clean (100) surface of silicon with p(2×2) ordering of buckled dimers, Ti atom (in C6H18N3Ti; bonded to 3 N, and to Si of the surface) of the adsorbed product of the step Ti(NMe2)4 → Ti(NMe2)3* + NMe2*, coverage = 0.85/nm2 / r2SCAN on r2SCAN+rVV10 geometries (remark: the product may have lower forms) / Ti Bader charge (ground state): 1.78 e
gas-phase protolysis Pt(CH3)2CpF + HF → Pt(CH3)CpF2 + CH4 / r2SCAN-D4//ωB97X-D3(BJ) (remark: the same calculation in ωB97M-V missed its lab check on activation energies; part of the path wasn't followed, so the barrier may be higher) / activation enthalpy ΔH‡ at 298 K for the singlet pathway from isolated reactants: 119.9 kJ/mol
amorphous In-Ga oxide (In:Ga = 1:5), O atom (bonded to 2 In and 2 Ga; 2.68 Å from the defect) at an O vacancy holding two H (charge 0; as two H on metals; the missing O was bonded to 3 Ga; nearest metals Ga at 2.0 Å, Ga at 2.1 Å, Ga at 2.5 Å, Ga at 3.4 Å and In at 3.5 Å) / HSE06 on r2SCAN geometries (remark: such values missed their lab check; a learned potential made the glass) / electric quadrupole coupling constant C_Q of the O-17 nucleus: 2.51 MHz
aqueous cleavage of the Si-Sb bond of SiF3-SbH2 (a cluster model of antimony-doped silicon) by F⁻, extra explicit waters: 3, etchant: 1 M, mechanism: associative / PBE0-D3(BJ)/SMD//B3LYP-D4 (remark: this method missed its lab check; rough, as its top isn't a saddle) / overall free-energy barrier ΔG‡ (25 °C, largest climb from the reactants or any earlier minimum): 36.3 kJ/mol / log10(k_Eyring/s⁻¹) per bond at 25 °C with 1 mol/L etchant: 6.4
bixbyite lanthanum oxide, Ru in an interstitial position / DD-RSH-CAM (remark: a lower state may be missing; less sure for a partly filled d or f shell; r2SCAN misplaces the host's 4f levels; an unsure finite-size correction; the host's gap may be too wide; this method missed its lab check) / trap level E_t − E_v (5+/4+): 1.62 eV / trap depth E_c − E_t (5+/4+): 4.60 eV
polar orthorhombic (Pca21) HfO2 with Sr on 3.12% of the cation sites and compensating vacancies on 1.56% of the O sites, film orientation (001), +2% biaxial strain, single quasi-random Hf31SrO63 supercell, lowest unconstrained path located for switching 32 formula units / r2SCAN+rVV10 / average volume per cation in the transition-state structure: 34.52 Å3 / computed band-gap energy (at the transition state): 4.22 eV
wurtzite GaN in P63mc, Li on Ga's site next to interstitial Li, in its lowest form at each charge / DD-r2SCAN (remark: not checked against measurements) / relaxation volume in charge state +1 with the Fermi level at the valence band maximum: 7.2 Å3 / defect relaxation volume in charge state +1 at E_F = E_CBM: 13.3 Å3 / strain derivative of the defect formation energy, dE_f/dε, for biaxial tension in the (001) plane, q = +1, E_F at the VBM: -197 meV/% / minimum ∂E_form/∂ε over orientations, uniaxial tension along [100] with lateral relaxation, charge state +1, Fermi level at E_v: -71 meV/% / max. dE_f/dε over orientations (uniaxial stress ∥ [100], tensile ε > 0, q = +1, E_F = E_VBM): -64 meV/%
OH⁻-mediated aqueous cleavage, with N(CH3)4⁺, of the Si-Si bond of Si(OH)2-Si on a cage edge, in a ten-atom silicon cluster model capped with H mimicking a (100) face, 3 additional explicit water molecules, 1 M preassociated etchant, associative pathway / PBE0-D3(BJ)/SMD//B3LYP-D4 (remark: this method missed its lab check) / overall free-energy barrier ΔG‡ (25 °C, largest climb from the reactants or any earlier minimum): 61.9 kJ/mol / log10 of the Eyring rate constant per bond (s⁻¹) at 25 °C and 1 M preassociated etchant: 2.0
perovskite-type BaTiO3 in which sodium replaces 4 of the barium atoms and niobium replaces 4 of the titanium atoms in 8 formula units, one quasirandom cell, stress-free, Cc space group, pseudocubic axes ordered a ≤ b ≤ c, monodomain, 0 K, strain fixed / r2SCAN+rVV10 with PBEsol's Born charges and ε∞ (remark: this method missed its lab check; the cell is polar, so this may be a frozen ferroelectric's response) / a-axis relative permittivity between −1 and +1 MV/cm: 116 / field-induced polarization along a at 1 MV/cm (stiffer sense): 7.68 μC cm⁻² / energy storage density at 1 MV/cm along the a axis, in the stiffer sense: 3.56 J/cm³
reaction Ir(EtCp)(cod)(g) + 26/5 N2H4(g) → Ir(s) + 52/5 HCN(g) + 13/2 H2(g) + 23/5 CH4(g), cod: 1,5-cyclooctadiene / optB88-vdW//rev-vdW-DF2 (remark: this method missed its lab check, putting depositions too far uphill) / ΔE_elec of reaction: 7.04 eV / ΔG at 200 °C with each gas at 1 bar: -6.50 eV / ΔG at 300 °C with each gas at 1 bar: -8.79 eV / ΔG at 400 °C with each gas at 1 bar: -11.09 eV
2H-aluminum nitride, Y–Hf complex (Y_Al–Hf_Al), charge -1, spin 1, about Cs symmetry, nucleus: Al with 4 N at 1.82 to 1.90 Å, 5.47 Å from the atom with the most spin, mean of 2 alike / HSE06 (remark: the isotropic part lacks core polarization) / ²⁷Al principal hyperfine constant A_ii (smallest in magnitude): 13.3 MHz / principal ²⁷Al hyperfine coupling of second-largest magnitude: 13.5 MHz / largest-magnitude principal component of A(²⁷Al): 15.5 MHz
gas-phase oxidative addition of SiH2Cl2 to Cu(acac) to form CuH(SiHCl2)(acac), acac: acetylacetonate / transition-state theory with Eckart tunneling on r2SCAN-D4//ωB97X-D3(BJ) (remark: the same calculation in ωB97M-V missed its lab check on rates; a lower saddle may exist; needs a change of spin, so may be far slower; may be far slower at low pressure; a path in another spin may be far faster) / decadic logarithm of the infinite-pressure rate coefficient in cm³ s⁻¹ molecule⁻¹ for the triplet route at 100 °C: -35.7 / decadic logarithm of the infinite-pressure rate coefficient in cm³ s⁻¹ molecule⁻¹ for the triplet route at 200 °C: -31.2 / decadic logarithm of the infinite-pressure rate coefficient in cm³ s⁻¹ molecule⁻¹ for the triplet route at 300 °C: -28.4 / decadic logarithm of the infinite-pressure rate coefficient in cm³ s⁻¹ molecule⁻¹ for the triplet route at 400 °C: -26.3
AlCl3(ads) → AlCl2(ads) + Cl(ads) on Al3Ti(110) (Al termination, Al precoverage 17.1 nm⁻²), in-plane cell area 1.4 nm² / harmonic transition-state theory on optB88-vdW//rev-vdW-DF2 (remark: the same calculation in rev-vdW-DF2 missed its lab check on clean surfaces' barriers; the surface itself rearranges; may be too fast, as any rise to the separated fragments isn't counted) / log10 of the forward rate constant in s⁻¹ at 200 °C: 10.5 / log10 of the forward rate constant in s⁻¹ at 300 °C: 10.9 / log10 of the forward rate constant in s⁻¹ at 400 °C: 11.2
a-InGaZnO (In:Ga:Zn = 2:3:1), O atom (bonded to 1 In and 2 Ga; 3.58 Å from the defect) at interstitial H (charge -1; as H on metal; nearest metals Ga at 1.6 Å, Ga at 2.3 Å, Ga at 2.5 Å, Ga at 2.7 Å and Ga at 3.0 Å) / HSE06 on r2SCAN geometries (remark: such values missed their lab check; a learned potential made the glass; usually not the lowest form at this charge) / electric quadrupole coupling constant C_Q of the O-17 nucleus: 5.43 MHz
As_Zr defect 1.1 Å beneath the Si-terminated (021) surface of ZrSi2, b > a > c, As off-site after relaxation / rev-vdW-DF2 (remark: this method missed its lab check on pure metals; metastable, as a structure with a displaced host atom lies lower; reference state: metastable, as a structure with a displaced host atom lies lower) / segregation energy relative to the equivalent site 4.6 Å below the surface (negative if this site is favored): -0.93 eV
m-HfO2(-111) fluorinated to 18.3 F per nm², reaction Hf(acac)3* + F* + Hacac(g) → Hf(acac)4* + HF(g) at a top Hf atom (originally bonded to 6 F; already out on the surface, 6.3 Å from its lattice site), restructured surface, 1.31 nm² supercell / rev-vdW-DF2//r2SCAN+rVV10 (remark: not checked against measurements; a state may be metastable; crowded by its periodic images; the surface has many rebuilt forms, and lower ones may exist; the surface is metastable, as it has a lower form) / ligand-uptake reaction energy: 0.79 eV
hydroxylated MgO(111), with 13.1 bridging OH per nm², after adsorbing 6.6 HCl per nm², 0.92 nm² cell / RPBE//r2SCAN+rVV10 (remark: a rebuilt layer, which a real surface needn't reach) / vacuum level shift relative to the unmodified surface, referenced to the electrostatic potential deep in the slab: 3.80 eV
α-cristobalite SiO2(101) with 4.9 single silanols per nm², reaction O-Ru(C5H5)* + H2O → O-Ru(OH)* + CpH (co-reactant's ligand exchange; following O-H* + RuCp2 → O-Ru(C5H5)* + CpH; the grafted Ru is bonded to one O and one OH of the surface), 1.63 nm² cell / r2SCAN+rVV10 (remark: the product has a lower form) / change in the reaction energy on including ZPE, for separated reactants going to separated products: 0.02 eV
amorphous Al2O3 on amorphous InGaZnO4, Zn atom (bonded to 3 O at 1.92 to 2.22 Å and 1 Ga at 2.45 Å; 1.6 Å from the defect's centre; 0.7 Å into the amorphous InGaZnO4 from the interface) at an O vacancy (charge 0; 0.2 Å into the amorphous InGaZnO4 from the interface) in a stack / r2SCAN ΔSCF on HSE06 geometries (remark: atoms' shifts narrowly missed their lab check; one small model of the interface) / E_B(Zn 2p, with defect) − E_B(Zn 2p, same atom without defect): 0.01 eV
diniobium nitride in P-31m, trigonal, vacancy-mediated migration of Zr, Nb-substitutional, in a pair with V_Nb, rich limits at Δμ_i = 0 or zero vacancy formation energy, whichever is reached first, without other compounds / r2SCAN (remark: this method missed its lab check; diffusion in real samples may be far faster) / E_a for diffusion, equilibrium c_v, Nb-rich: 6.03 eV / E_a for diffusion, equilibrium c_v, N-rich: 4.46 eV
indium-doped GaN, hexagonal BN-like polymorph with planarity enforced, 8.33% cation-site doping, epitaxial constraint: wurtzite-phase (0001), biaxial strain 0%, single quasirandom configuration, Ga44In4N48 / LDA (remark: not checked against measurements) / a-axis length: 3.182 Å / cell parameter c: 5.087 Å
cyclo[CH(SiI)CHCHCHCH](ads) → cyclo[CH(Si)CHCHCHCH](ads) + I(ads) over Si-terminated Mo5Si3 (110) / optB88-vdW//rev-vdW-DF2 (remark: the same calculation in rev-vdW-DF2 missed its lab check; a bond is so stretched that an adsorbate may be little more than its pieces; the barrier may be far too high, as the path may not begin at the reactant's lowest pose) / transition-state energy relative to the adsorbed reactant: 0.44 eV
interstitial-type O defect near the boundary of non-crystalline La2O3 on non-crystalline SiO2, 2.0 Å into the amorphous SiO2 from interface 1, bonded to 1 La + 1 O + 1 Si at charge 0, bonded to 2 Si at charge -2 / TASK (remark: one site in one model; includes a wider rearrangement of the stack; the defect moves or rebonds away from this site; not converged with the cell's size; its depth differs with its charge; the same calculation in HSE06 missed its lab check) / disproportionation energy U_eff for 2 D^q → D^(q+1) + D^(q−1), q = -1: -2.16 eV
Ag in Fm-3m, in shear on (111) along [-1-12], other stresses relaxed / r2SCAN / elastic strain energy per atom at a shear strain of 1.4%: 0.2 meV atom⁻¹ / elastic strain energy per atom at a shear strain of 3.5%: 1.3 meV atom⁻¹ / elastic strain energy per atom at a shear strain of 7%: 5.9 meV atom⁻¹ / elastic strain energy per atom at a shear strain of 10.5%: 14.2 meV atom⁻¹